According to r²SCAN-D4/SMD//B3LYP-D4, the NH2OH + SiH(SiH3)3 reaction yielding Si(ONH2)(SiH3)3 + H2 in water (undissociated species, c = 1 mol/L, pure H2O as implicit solvent only) (remark: checked against only a few measurements) has a Gibbs free energy of reaction at 25 °C of -34.8 kJ/mol.
At the ωB97M-V/C-PCM//B3LYP-D4 level, the aqueous reaction H3PO4 + Ti(OH)3(OHf(OH)3) → P(O)(OH)2(OHf(OH)3) + Ti(OH)4 (undissociated molecules at 1 mol/L in pure water, no explicit solvent) (remark: checked against only a few measurements) shows a Gibbs free energy of reaction at 25 °C of -2.4 kJ/mol.
At the ωB97M-V/SMD//B3LYP-D4 level, the HF + GeH2(GeH3)2 reaction yielding GeHF(GeH3)2 + H2 in water (undissociated species, c = 1 mol/L, pure H2O as implicit solvent only) (remark: checked against only a few measurements; the continuum hydrates HF too weakly) shows a Gibbs free energy of reaction at 25 °C of -27.2 kJ/mol and an electronic energy change of the reaction of -21.5 kJ/mol.
At the ωB97M-V/SMD//B3LYP-D4 level, the H2O + Ge(SiH3)3(SiH2OH) reaction yielding SiH2(OH)2 + GeH(SiH3)3 in water (undissociated species, c = 1 mol/L, pure H2O as implicit solvent only) (remark: checked against only a few measurements) shows a Gibbs free energy of reaction at 25 °C of -89.8 kJ/mol and an electronic energy change of the reaction of -69.9 kJ/mol.
At the ωB97M-V/C-PCM//B3LYP-D4 level, the CH3C(O)OOH + SiH(OH)(NH2)(SiH3) reaction yielding CH3COOH + Si(OH)2(NH2)(SiH3) in water (undissociated species, c = 1 mol/L, pure H2O as implicit solvent only) (remark: checked against only a few measurements) shows a Gibbs free energy of reaction at 25 °C of -442.8 kJ/mol.
According to PBE0-D3(BJ)/SMD//B3LYP-D4, NH3 + Ga(OH)2(OGa(OH)2(H2O))(H2O) → Ga(OH)2(NH2)(H2O) + Ga(OH)3(H2O) in aqueous solution (undissociated species, c = 1 mol/L, pure H2O as implicit solvent only) (remark: checked against only a few measurements) has a Gibbs free energy of reaction at 25 °C of -0.2 kJ/mol.
At the PBE0-D3(BJ)/SMD//B3LYP-D4 level, the aqueous reaction H2O + SiH(OH)2(NHSiH3) → SiH3(NH2) + SiH(OH)3 (undissociated molecules at 1 mol/L in pure water, no explicit solvent) (remark: checked against only a few measurements) shows a Gibbs free energy of reaction at 25 °C of -35.0 kJ/mol.
At the ωB97M-V/C-PCM//B3LYP-D4 level, the CH3C(O)OOH + SiH(SiH3)2(SiH2OH) reaction yielding CH3COOH + SiH(SiH3)2(OSiH2OH) in water (undissociated species, c = 1 mol/L, pure H2O as implicit solvent only) (remark: checked against only a few measurements) shows a Gibbs free energy of reaction at 25 °C of -514.8 kJ/mol.